BaCoO2 [Cmme], +1.5% biaxial strain in the (010) plane / AM05 / calculated band-gap energy 0.0 eV
rhombohedral C₂Hf₃N₂Ta [#166] / MS-B86bl / calculated band-gap energy 0.0 eV